First-principles data

C2 Hf6 N3 [P-31m] was studied in r2SCAN meta-GGA, where its shear modulus equals 146 GPa, its Young's modulus equals 362 GPa, its Poisson ratio equals 0.23, its density equals 13.2 g/cm³, its hydrostatic bulk modulus equals 227 GPa and its universal anisotropy index equals 0.28.